First-principles data

formula; symmetry; case; method; result
RbKSnI6; I-4, #82; -; r2SCAN+rVV10; theoretical lowest direct bandgap 0.95 eV
LiVTe2; C2/m; double counting: fixed, kelvin: 600; PBEsol+DMFT at 600 K with a fixed double counting; relative DMFT spectral weight of the magnetic ions at the poorer gap edge (taken as 0 for no gap or a gap set by a wide band) 0.0 %
Zn2MnO4; Imma, #74; -; PBE; volume per atom 11 Å3/atom
La2MgZn2; P4/mbm, #127; -; r2SCAN; magnetic moment per atom 0.3 Bohr magnetons per atom
NiMnI; P4/nmm, #129; -; r2SCAN+rVV10; "largest local moment 4.02 μ_B; net magnetization 0.00 T; magnitude of the spin polarisation of the Fermi-level density of states 0.0 %; FM stabilisation energy against the most favourable competing order -63 meV per magnetic atom"
FLiBe (Li2BeF4); I-42m, #121; -; HSEsol; magnetic moment per atom 0.0 Bohr magnetons per atom
FeRu2Si2; C2/m, #12; -; PBE; "D_calc 8.44 g/cm^3; energy relative to competing phases 37 meV atom⁻¹; cohesive energy per atom 5.98 eV/atom; N(E_F) 0.27 per eV per atom"
RbMn2HTe2; P4/mmm, #123; -; r2SCAN+rVV10; "D_calc 5.13 g/cm^3; cohesive energy per atom 3.18 eV/atom"